DFT results

Task: estimate the DFT (PBEsol) result for the Co solute atom at the (111) surface of Cu (space group Fm$\bar{3}$m, No. 225) (unreconstructed vicinal (557), A-type steps, 12.4 Å terraces, Co substituting for a mid-terrace surface Cu atom, one per 7.6 Å of step length).
Answer: height above the unrelaxed terrace -0.11 Å and shortest Co-Cu distance 2.45 Å

Task: estimate the DFT (PBEsol) result for atomic nitrogen adsorbed on the (100) surface of N1 Ti1 (space group Fm$\bar{3}$m, No. 225) (N at the terrace centre of unreconstructed vicinal (501) (terraces 10.5 Å, step line [010]), one N every 8.4 Å of step, coordination 1 N + 2 Ti, all of the terrace).
Answer: height above the unrelaxed terrace 1.19 Å and shortest N-N distance 1.37 Å